Simulation summary

O interstitial defect in amorphous InGaZnO4, site relaxing to a peroxide at q = 0, with O–Ga = 1.84 Å and O–In = 2.18 Å on one O, O–Zn = 1.98 and 2.02 Å on the other
functional: DD-PBE0
remark: a learned potential made the glass; not checked against measurements, and a related check on crystals missed; a single hole may be bound too weakly; one site in one model
trap depth Ec − Et (0/-): 1.04 eV
trap depth Ec − Et (-/2-): 1.75 eV
trap level Et − Ev (0/-): 2.56 eV
trap level Et − Ev (-/2-): 1.85 eV